First-principles data

Ga2TeSe (space group P3m1) / PET-OMat-S+D3(BJ) (machine-learned potential) / elastic modulus C44: 10.31 GPa / isotropic Poisson ratio (VRH): 0.248
La2PdSi3 (lanthanum palladium silicide) (space group P6/mmm), neutral point defect La(i), 24-atom simulation cell / PBEsol / N(E) within ~0.4 eV of EF: 0.423 states/eV per atom
Ba2AuP (barium gold phosphide) (space group R-3m) / r2SCAN (remark: doubtful) / reciprocal of the direction-averaged inverse hole effective mass: 1.142 mₑ
TiVMo2N4 (titanium vanadium molybdenum nitride) (space group P-6m2) / PBEsol / N(E) within ~0.2 eV of EF: 0.405 states/eV per atom / Hill-averaged shear modulus GH: 254.4 GPa / Hill-averaged Young's modulus: 614.9 GPa / elastic modulus C11: 630.3 GPa / elastic modulus C12: 184.1 GPa / elastic modulus C13: 178.1 GPa
GaSb (gallium antimonide) (space group P42/mnm), (001)-oriented surface, film thickness 4.3 Å / PBEsol / γ_surf: 0.44 J/m^2
Mg3Sc6O (magnesium scandium oxide) (space group R-3m), neutral point defect V(Sc) (site 2 of 2), 40-atom simulation cell, with respect to the elemental phases / PBEsol / formation energy: 1.45 eV
LaAgF4 (lanthanum silver fluoride) (space group P4/mmm), (101)-oriented surface, film thickness 6.6 Å / SG4 / ionisation energy: 6.16 eV
Ti-Ni compound Ti3Ni (space group Cmcm), (001)-oriented surface, film thickness 4.1 Å / LDA (remark: doubtful: it includes the strain energy of another functional's geometry) / γ_surf: 2.09 J/m^2
HfSe (hafnium selenide) (space group P63/mmc), neutral point defect V(Hf), 36-atom simulation cell / r2SCAN / mean radial shift ⟨Δr⟩ of the defect's first neighbours (negative if inward): -0.086 angstrom / largest host-atom relaxation distance: 0.122 angstrom
AgCd2GaSe4 (silver cadmium gallium selenide) (space group I-42m), (100)-oriented surface, film thickness 15.0 Å / r2SCAN / electron affinity (EA): 5.00 eV
RbScCr2O8 (space group C2/m), neutral Li interstitial, 36-atom cell / HSE06 / calculated electronic gap between occupied and empty levels: 2.390 eV / net spin magnetic moment per cell: 1 μ_B / maximum local spin moment: 0.811 μ_B
Hf2CoN2 (hafnium cobalt nitride) (space group I4/mmm), (001)-oriented surface, film thickness 17.4 Å / PBEsol+DMFT / calculated energy gap: 0.00 eV
Sr2Pd4P3Sb (space group P-4m2), neutral Sb interstitial, 30-atom cell, from the pure elements / HSE06 (remark: doubtful: it includes the strain energy of another functional's geometry) / formation energy: 0.52 eV
3R-ScAgO2, (11-20)-oriented surface, film thickness 8.0 Å / MGGAC / electron affinity (EA): 2.32 eV
MgCuInTe3 (magnesium copper indium telluride) (space group Cm) / PET-OMat-S (machine-learned potential) / ΔHf: -0.46 eV per atom
Sr2ZrSnO6 (strontium zirconium tin oxide) (space group P21/c), point defect In(Sn), 1 out of 4 / r2SCAN / net spin magnetic moment per cell: 1 μ_B / maximum local spin moment: 0.134 μ_B
MgZn2O3 (magnesium zinc oxide) (space group P-3m1), (10-10)-oriented surface, film thickness 10.4 Å / AM05 (remark: doubtful: it includes the strain energy of another functional's geometry) / γ_surf: 2.75 J/m^2
Cs2Ca2H2ClF3 (space group Fmmm) / PBEsol / ΔHf: -2.25 eV per atom
Y-Au-Zn compound Y2AuZn (space group Fm-3m), neutral point defect Au(Zn), 32-atom simulation cell / r2SCAN / N(E) within ~0.4 eV of EF: 0.611 states/eV per atom
HfZr2TiO8 (hafnium zirconium titanium oxide) (space group C2/m), neutral point defect V(O) (next to 1 Hf, 1 Ti and 1 Zr), 36-atom simulation cell, with respect to the elemental phases / SevenNet-l3i5 (machine-learned potential) / formation energy: 5.57 eV
Ir-Rh-Zn-Al compound IrRhZnAl (space group F-43m), (110)-oriented surface, film thickness 8.4 Å / HSE06 (remark: doubtful) / N(E) within ~0.2 eV of EF: 0.363 states/eV per atom
Co3Zn (space group P4/mmm), (110) surface, 7.1 Å film / SOGGA / γ_surf: 2.56 J/m^2
Co-Cu-Al compound Co3CuAl4 (space group P2/m) / MACE-MPA-0 (machine-learned potential) / bulk modulus B0: 158 GPa
ZrTiB (space group Cm) / HISS / N(E) within ~0.4 eV of EF: 0.465 states/eV per atom / excess enthalpy over a mechanical mixture of C2/m Zr2B and C2/m Ti2B: 69.50 meV/atom